Computed values

At the optB86b-vdW level, tetragonal Ag12AlSn3 (#123) (remark: doubtful) shows a density of states within about 0.4 eV of the Fermi energy of 0.282 states/eV per atom. At the DFT-HSE06 level, a neutral Ta vacancy in tetragonal TaRu2Rh (#123) (supercell of 32 atoms) shows a density of states within about 0.4 eV of the Fermi energy of 0.788 states/eV per atom. At the HSEsol level, substitutional As on the Sb site in tetragonal Y4SiSb2 (#122) (sublattice concentration 1/8) shows a density of states within about 0.4 eV of the Fermi energy of 0.687 states/eV per atom. At the rMS-RPBEl level, full-Heusler TiMn2Al (remark: doubtful) shows a density of states within about 0.4 eV of the Fermi energy of 0.545 states/eV per atom, a spin polarization near the Fermi level of -80.32 % and a maximum site-projected spin moment of 1.928 μB. According to HISS, a neutral Al-on-In antisite (10-fold site) in In5Al (Fmmm) (24-atom cell) has a density of states within about 0.4 eV of the Fermi energy of 0.394 states/eV per atom. According to DFT-HSE06, substitutional B on the C site (next to 6 V) in rhombohedral ZrV3C4 (#166) (sublattice concentration 1/16) has a density of states within about 0.4 eV of the Fermi energy of 0.274 states/eV per atom. According to WC, orthorhombic ScHfAg (#62) has a density of states within about 0.4 eV of the Fermi energy of 1.036 states/eV per atom. According to DFT-r2SCAN, neutral antisite Pd on the Ni sublattice in rhombohedral PdNi3GeSi3 (#146) (supercell of 32 atoms) (remark: doubtful: the average over energy may be far from the value at the Fermi level itself, and can even change the other way) has a density of states within about 0.4 eV of the Fermi energy of 0.364 states/eV per atom.